Calculated properties

Q: What does PBEsol give for N incorporated on the O sublattice (N_{O}) (6-fold site) in antiferrodistortive strontium titanium trioxide (1-in-24 replacement)?
A: The net μ_spin per cell is 1 μ_B and the maximum local spin moment is 0.432 μ_B.

Task: estimate the PBEsol result for a film, in (100) orientation, of TiBa2Se4 (film thickness ~7 Å, plane indexed on the ordered lattice) (remark: doubtful: the smearing may have much effect on the result).
Answer: electron affinity (EA) 4.16 eV

Q: What does GW (G0W0@r²SCAN) give for monoclinic Zn3MgSTe3 [Pm, monoclinic]?
A: The computed largest gap near E_F is 1.727 eV and the computed E_LUMO − E_HOMO is 1.727 eV.

Task: estimate the PBEsol result for cubic BiSnIn [F-43m, cubic].
Answer: lowest Γ-point phonon frequency excluding acoustic modes (imaginary reported as negative) 69.54 cm^-1

Task: estimate the mTASK result for the (110) surface of β-PbO2 [P42/mnm] (14.1 Å film).
Answer: ionisation energy 7.52 eV

Q: What does MACE-MPA-0 (machine-learned potential) give for trigonal CaCsSbCl6 [P312, trigonal]?
A: The elastic stiffness c44 is 3.55 GPa, the ν (Hill average) is 0.289, the isotropic aggregate V_P is 2.500 km/s, the polycrystalline shear wave velocity is 1.362 km/s and the Θ_D (elastic) is 132.8 K.

Q: What does PBEsol give for a film, in (110) orientation, of radium telluride (thickness ≈ 13 Å)?
A: The ionisation energy is 3.80 eV.

Q: What does HSE06 give for the (10-10) facet of trigonal Bi2ZnO6 [P-31m, trigonal] (9.5 Å slab)?
A: The ionisation energy is 8.00 eV.